crystal  space group  system  theory  V/N [Å³/atom]
SnHfSr2O6  P4/mmm  under 16 GPa pressure  DFT (PBE)  12.9